## Co2 Nb1 (No. 194), (10-10) surface, film 4.1 angstroms in thickness
HSE06 results
magnetic moment per atom: 1.10 Bohr magnetons per atom

## VPt5Ni6 (Immm), (001) surface, 5.6 Å film
PBEsol results
magnetic moment per atom: 0.24 Bohr magnetons per atom